Calculated properties

[DFT (r2SCAN)] AcAl3S6 (R3): V/N = 22.4 Å3/atom